formula & symmetry & case & method & computed largest gap near EF [eV] & computed gap between the highest occupied and lowest unoccupied levels [eV] \\
\hline
monoclinic K2BaThS4 & P2/m & neutral Kr interstitial (Kr_{i}), 32-atom cell & DD-RSH-CAM & 4.092 & 4.092 \\
tetragonal CdHgTe2 & I-42d & Ga dopant on a Cd site (GaCd), 1 in 8 & DFT-HSE06 & 0.448 & 0.000 \\
In2Al3As5 & Cm & neutral In-on-Al antisite (site 3 of 3), 30-atom cell & HSEsol & 1.661 & 1.661 \\
hexagonal Bi2Si3O9 & P6_3/m & - & RS-DDH & 6.405 & 6.405 \\